Computed values

the reaction Rh(Cp)* → Rh* + (Cp)* on Rh(211) was studied in rev-vdW-DF2, where its Rh-C distance in the transition state (breaking bond) equals 2.90 Å, its magnitude of the transition state's imaginary frequency (rigid slab) equals 53 cm-1, its net Bader charge on the adsorbate in the transition state equals -0.15 e and its zero-point correction to the forward barrier equals -0.02 eV.